| compound | system | theory | remark | result |
|---|---|---|---|---|
| AlH(CH3) adsorbed on Al/Rh-terminated RhAl(110) precovered with 3.0 PF3 per nm² | 1.01 nm² cell | optB88-vdW//rev-vdW-DF2 | the same calculation in rev-vdW-DF2 missed its lab check on clean surfaces; a bond is so stretched that an adsorbate may be little more than its pieces | formation energy with respect to solid Al and gas-phase CH4 -1.35 eV; adsorption energy relative to that on the clean surface (positive = destabilized) 0.04 eV |
| H_i in a melt-quenched a-InGaZnO4 model, dT/dt = -270 K/ps during the quench | 7-site average, 2 In and 1 Zn neighboring the hydroxyl O, E_F = E_C, ½H2 reference | hybrid DFT (HSE06) | a learned potential made the glass; not checked against measurements | formation energy in charge state +1 -0.73 eV |
| CH3C(CH2)N/Si-terminated CoSi2(111) with an Co precoverage of 2.7 nm⁻² | in-plane cell area 1.12 nm² | optB88-vdW//rev-vdW-DF2 | the same calculation in rev-vdW-DF2 missed its lab check on clean surfaces | energy of formation from CH4(g), NH3(g) and H2(g) 2.25 eV; adsorption energy relative to that on the clean surface (positive = destabilized) 0.15 eV |
| O_i close to the Si(001)–Al2O3 boundary | 0.6 Å into the Si from interface 2, the lower (001) face of Si against Al2O3, bonded to 2 Si at charge 0, bonded to 2 Al at charge -2, Fermi level at the VBM of Si, against O2 molecules | DFT (r2SCAN) | one site in one model; not converged with the cell's size; not checked against measurements | defect formation energy in charge state 0 -3.72 eV |
| adsorbed CH on Ir(111) with preadsorbed O at 9.7 atoms/nm² | in-plane cell area 1.03 nm² | RPBE//rev-vdW-DF2 | the same calculation in rev-vdW-DF2 missed its lab check on clean surfaces; the layer rearranges into a higher form than its reference, and a lower one may exist; the search may have missed a lower arrangement of the layer | formation energy (reference species: CH4(g), H2(g)) 1.95 eV; adsorption energy relative to that on the clean surface (positive = destabilized) 1.13 eV |
| Ru(Me-amd)(CO) adsorbed on Al/Ru-terminated RuAl(110) | Me-amd: N,N'-dimethylacetamidinate | RPBE//rev-vdW-DF2 | the same calculation in rev-vdW-DF2 missed its lab check | formation energy relative to Ru(s), CH4(g), NH3(g), H2O(g) and H2(g) 7.41 eV |
| cyclo[CH(SiH)CHCHCHCH] on the Si/Ti-terminated C54 TiSi2(131) surface (a < b < c setting) | - | optB88-vdW//rev-vdW-DF2 | the same calculation in rev-vdW-DF2 missed its lab check; some starts fell apart, so it may be short-lived | energy of formation from SiH4(g), CH4(g) and H2(g) 3.98 eV |
| H_i near the a-Y2O3/a-SiO2 interface | depth of 3.7 Å in amorphous Y2O3 from interface 1, 1 O neighbor(s) in charge state +1, 3 Y neighbor(s) in charge state -1, E_F = E_VBM of a-Y2O3, referenced to molecular H2 | hybrid DFT (HSE06) | one site in one model; includes a wider rearrangement of the stack; its depth differs with its charge; not checked against measurements | defect formation energy in charge state -1 3.28 eV |
| interstitial O near the interface of amorphous HfO2 on amorphous In3GaZn2O8 | 4.3 Å into the amorphous In3GaZn2O8 from interface 2, bonded to 2 In + 2 Zn at charge +2, bonded to 3 In + 1 Zn at charge -2, Fermi level at the VBM of amorphous In3GaZn2O8, against O2 molecules | HISS | one site in one model; the defect moves or rebonds away from this site; not checked against measurements | defect formation energy in charge state +1 -0.77 eV |
| adsorbed H atom on the Al-terminated Al3Ti(110) surface precovered with 8.6 CH3/nm² | in-plane cell area 1.4 nm² | r2SCAN+rVV10//rev-vdW-DF2 | the same calculation in rev-vdW-DF2 missed its lab check on clean surfaces; the surface itself rearranges; the layer rearranges into a lower form than its reference; the layer is metastable | formation energy w.r.t. H2 gas -0.37 eV; adsorption energy relative to that on the clean surface (positive = destabilized) -0.19 eV |
| CHCHCH adsorbed on Al/Cu-terminated η2-CuAl(001) (axes b < c < a) | - | optB88-vdW//rev-vdW-DF2 | the same calculation in rev-vdW-DF2 missed its lab check | formation energy (reference species: CH4(g), H2(g)) 3.04 eV |
| C interstitial near the SiO2/4H-SiC(1-100) interface | 1.2 Å into the amorphous SiO2 from interface 2, bonded to 1 C + 3 Si at charge +2, bonded to 4 Si at charge -2, Fermi level at the VBM of 4H-SiC, against graphite | hybrid DFT (HSE06) | one site in one model; includes a wider rearrangement of the stack; its rebonding leaves an atom further out short of a bond; the defect moves or rebonds away from this site; its depth differs with its charge; not checked against measurements | defect formation energy in charge state +2 1.22 eV |